First-principles data

compound & symmetry & system & expt. & method & remark & result \\
\hline
tetragonal RbNaHI(110) surface & P4mm, tetragonal & 9.2 Å film & - & PBE & - & specific surface energy 0.1 J m⁻² \\
SiGeC2 & Cm & - & - & PBEsol & - & maximum zone-centre phonon frequency ω_max of the modelled cell 823.8 1/cm; ΔE_mix vs. P63mc SiC and P63mc GeC 1.580 meV per atom \\
hexagonal NbPbS2 & P6_3/mmc, hexagonal & Se dopant on a S site, 25% Se & - & PBEsol & doubtful & density of states N(E) averaged over approximately E_F ± 0.4 eV 0.329 states/eV per atom \\
InAl2P2As & P3m1 & - & - & PBEsol & - & unit-cell edge length a 4.003 Å; cell length c 9.865 Å \\
orthorhombic zinc indium selenide & Aem2, orthorhombic & - & - & PW91 & - & formation energy from the elements -0.6 eV per atom \\
orthorhombic Zr2TaNbN4 & Pmm2, orthorhombic & - & - & LDA & - & density of states N(E) averaged over approximately E_F ± 0.4 eV 0.346 states/eV per atom \\
trigonal TaMoSSe3 & P3m1, trigonal & - & - & LDA & - & formation energy from the elements -0.9 eV per atom \\
C15 CaAl2 & - & Zr dopant on a Ca site, 6.25% Zr & - & PBEsol & - & density of states N(E) averaged over approximately E_F ± 0.4 eV 0.481 states/eV per atom \\
rhombohedral Zn5STe4 & R3m, rhombohedral & Ga dopant on a Zn site (site 2 of 5), 1 in 20 & - & BLYP+D3 & doubtful: the moment doesn't fit the electron count, so bands are partly filled on this k-mesh & net spin magnetic moment per cell 0.555 μ_B; maximum local spin moment 0.166 μ_B \\
ZrMoSe2Te2 & Cm & sheet, 2 layers & - & PBE+D3(BJ) & - & work function φ 4.8 eV \\
monoclinic HfZrCl8 & P2, monoclinic & - & - & PET-MAD-S 1.6+D3(BJ) (machine-learned potential) & - & atomic volume 27 Å³ per atom \\
Hf2ReS3Se3 & - & sheet & - & LDA & doubtful & density of states N(E) averaged over approximately E_F ± 0.4 eV 0.550 states/eV per atom \\
rock-salt lanthanum arsenide(001) surface & Fm-3m, cubic & 6.2 Å film & - & r2SCAN & - & specific surface energy 0.6 J m⁻² \\
CdSiH6 & R-3 & Al substituting for Si, 1 in 4 & - & PBE & - & substitutional energy 0.5 eV \\
Ga2PSb & P3m1 & neutral Ga vacancy (next to 1 P and 3 Sb), 36-atom cell, from the pure elements & - & PBEsol & - & formation energy 1.3 eV \\
orthorhombic TiNiGe(100) surface & Pnma, orthorhombic & 12.4 Å film & - & revTPSS & doubtful: it includes the strain energy of another functional's geometry & specific surface energy 2.7 J m⁻² \\
monoclinic NbWS4 & Cm, monoclinic & - & - & PBE+D3(BJ) & - & formation energy from the elements -1.1 eV per atom \\
trigonal MgZn2O3 & P3m1, trigonal & N dopant on an O site (next to 3 Mg and 1 Zn), 1 in 12 & - & r2SCAN & - & substitutional energy 5.9 eV \\
chalcopyrite copper indium diselenide(110) surface & - & 8.3 Å film & - & PBE & - & specific surface energy 0.3 J m⁻² \\
monoclinic Ge2NPO & Cc, monoclinic & - & - & PBEsol & - & closest atom–atom distance 1.790 Å \\
trigonal Te & P3221 & (10-11) surface, 8.4 Å film & Te (A8, P3121): work function = 4.76 eV (photoelectric) & PBE & - & work function φ 4.6 eV \\
In4Sb3As & P-43m & neutral As vacancy, 32-atom cell & - & PBE & - & average outward displacement of the defect's nearest neighbors 0.054 Å; largest displacement magnitude among host-lattice atoms 0.677 Å \\
hcp Hf & P63/mmc & - & - & r2SCAN & - & density of states N(E) averaged over approximately E_F ± 0.2 eV 0.649 states/eV per atom; average v_F 4.656 10⁵ m/s \\
monoclinic Si6GeCSn4 & Pm, monoclinic & Al dopant on a Si site (site 2 of 6), 16.7% Al & - & rSCAN & - & density of states N(E) averaged over approximately E_F ± 0.4 eV 0.193 states/eV per atom \\